{"formula": "Li2Ho2Zn15", "sg": "R-3m", "xc": "r2SCAN+rVV10", "volume per atom [Å^3/atom]": 15.2}
{"formula": "Sr2Cu2MgO2S2", "sg": "I4/mmm", "xc": "DFT-HSE06", "total magnetic moment per atom [Bohr magnetons per atom]": 0.00}
{"formula": "Mg15Zn", "sg": "P-6m2", "xc": "DFT-r2SCAN", "shear modulus G [GPa]": 24, "modulus of elasticity [GPa]": 60}
{"formula": "CuNiCr2O8", "sg": "P-1", "xc": "r2SCAN+U+rVV10", "ΔEf [eV atom⁻¹]": -1.44}
{"formula": "Th2BiP", "sg": "R-3m", "xc": "DFT-r2SCAN", "incompressibility [GPa]": 92}
{"formula": "GdAsTe", "sg": "Pnma", "xc": "DFT-r2SCAN", "area-weighted mean surface energy from the Wulff construction [J m⁻²]": 0.73, "area fraction of the dominant facet family in the Wulff shape [%]": 29, "Wulff shape flatness": 1.07, "crystal elongation from the Wulff construction": 1.017, "sphericity (Wulff construction)": 0.95, "energy of formation for a particle 5 nanometres in size [eV atom⁻¹]": -1.202}
{"formula": "AgCuCdSiTe4", "sg": "I-4", "xc": "the study of doping limits (r2SCAN+rVV10, against HSE06's band edges)", "p-type pinning level E_pin − E_VBM [eV]": -0.01, "n-type Fermi-level limit below EC [eV]": 1.127}
{"formula": "K2Zn2O3", "sg": "P21/c", "case": "Na_i defect", "xc": "a hydrogen-like model (on r2SCAN's band mass)", "remark": "a hydrogen-like estimate", "donor level below the CBM [eV]": 0.04, "distance of the deepest charge transition level from the closer band edge [eV]": 0.04}
{"formula": "B1 BaO", "case": "(100) facet, on: cation", "xc": "DFT-r2SCAN", "remark": "with the H2O and NH3 split", "relative energy of adsorption ΔEad(H2O) − ΔEad(NH3) at a surface metal or metalloid ion [eV]": -0.90}
{"formula": "ordered LiGaTe0.5S1.5", "sg": "C2", "xc": "r2SCAN+rVV10", "incompressibility [GPa]": 44}
{"formula": "DyInO3", "sg": "P63cm", "case": "neutral O vacancy, O-rich", "xc": "DFT-r2SCAN", "defect formation energy [eV]": 3.93}
{"formula": "Bi16ZnNi7O48", "sg": "C2/m", "xc": "r2SCAN+U", "shear modulus G [GPa]": 65, "modulus of elasticity [GPa]": 171}
{"formula": "Sr3SbAs2", "sg": "P-62m", "xc": "r2SCAN+rVV10", "shear modulus G [GPa]": 24, "modulus of elasticity [GPa]": 59}
{"formula": "ScPt2Sn", "sg": "Fm-3m", "case": "(111) surface", "xc": "DFT-r2SCAN", "E_surf [J m⁻²]": 1.03}
{"formula": "Sc5As4Te", "sg": "P63/mmc", "case": "(10-17) facet", "xc": "r2SCAN+rVV10", "E_surf [J m⁻²]": 1.42}
{"formula": "ordered Zn4Ta1.875Nb0.125O9", "sg": "P3", "xc": "DFT-HSE06", "calculated band gap with SOC [eV]": 4.73}